First-principles data

With r²SCAN, we obtain for C1 Ge1 La3 (Pmc21) a calculated band gap of 0.0 eV.
Calculations on Bi1 I6 Mn1 Rb1 (P312) with HSE yield a calculated band gap of 3.5 eV.